DFT results

formula; space group; case; functional; density of states N(E) averaged over approximately EF ± 0.4 eV [states/eV per atom]
Ta4W3Ru; Pmmm; neutral W vacancy defect (site 2 of 2), 32-atom host supercell; HSE; 0.491